Calculated properties

DFT-r2SCAN predicts that a C dangling bond (backed by three Si, a C adatom over a second-layer C) with added F near the interface of SiO2 on the polar faces of 4H-SiC (0.4 Å into the amorphous SiO2 from interface 1, the Si face, (0001), of 4H-SiC against SiO2) (remark: one site in one model; shallow levels aren't counted; a lower structure may be missing) has a charge state stable throughout the bandgap of 4H-SiC of 0.00 e.